DFT results

According to r²SCAN, monoclinic EuLiSiO4 (space group P2_1/c, No. 14) has a conduction-band effective mass of 19.00 m₀.